LDA predicts that the (010) surface of Ca2NiCuSn4 in Amm2 (8.7 Å film) has a work function Φ of 3.93 eV.
PBEsol gives the (010) Cu₆Zn₅Al surface in No. 65 (6.3 Å thick film) a work function Φ of 4.76 eV.
HSE06 predicts that the (101) CrCo₅Ga₄ surface in No. 123 (8.3 Å thick film) (remark: doubtful) has a work function Φ of 4.17 eV.
BEEF-vdW gives the (101) Ag₄Zn₅Al surface in No. 123 (11.0 Å thick film) a work function Φ of 4.38 eV.
HSE06 gives the (100) surface of AuAg2In in I4/mmm (6.1 Å film) (remark: doubtful) a work function Φ of 4.30 eV.
HSE06 predicts that the (001) MgV₅Ru₆ surface in No. 71 (6.3 Å thick film) has a work function Φ of 4.99 eV.
HSE06 predicts that the (11-20) CaAu₂AgAl₂ surface in No. 164 (8.9 Å thick film) has a work function Φ of 4.13 eV.
HSE06 predicts that the (001) V₄Rh₄Co surface in No. 139 (7.3 Å thick film) has a work function Φ of 4.44 eV.
PBEsol gives the (110) Ru₂Al₃ surface in No. 139 (6.5 Å thick film) a work function Φ of 4.64 eV.
HSE06 predicts that the (001) MgZnGa surface in No. 12 (14.8 Å thick film) has a work function Φ of 3.74 eV.
HSE06 gives the (10-10) surface of Sr2LaAg6 in P6/mmm (14.2 Å film) a work function Φ of 3.11 eV.
r²SCAN gives the (101) La₆Sn₃O₂ surface in No. 139 (9.5 Å thick film) a work function Φ of 2.07 eV.
r2SCAN+SOC predicts that the (10-10) surface of Ba2Au6Ge3 in P-62m (20.5 Å film) has a work function Φ of 3.16 eV.
PBEsol gives the (10-10) Hf₃Ir₃GaGe₂ surface in No. 189 (16.9 Å thick film) a work function Φ of 4.13 eV.
optB86b-vdW predicts that a thin (001)-oriented layer of HfZr₂Rh₃ (ca. 15 Å thick, in the ordered crystal's own setting, outermost Rh sites occupied by Ir) has a work function Φ of 3.99 eV.
SOGGA predicts that the (100) InSnBi surface in No. 107 (5.4 Å thick film) (remark: doubtful) has a work function Φ of 3.78 eV.